DFT results

| Crystal | Space group | Method | Result |
|---|---|---|---|
| rhombohedral Sc2Po3 | R-3m | r2SCAN+rVV10 | density ρ 7.38 g/cm3; cohesive energy of the solid 4.22 eV atom⁻¹ |
| tetragonal Mg2K3F7 | I4/mmm | r2SCAN | cell volume per atom 13.8 Å^3/atom |
| In2O3: In2O3 with 2 Sn added and 3 In removed, in charge state −1, structure 9ad3a2 | - | PBEsol | E_rel (start = 0) 2.01 eV |
| trigonal Ni4Y4I | P-3m1 | r2SCAN+rVV10 | ΔEf -0.50 eV atom⁻¹ |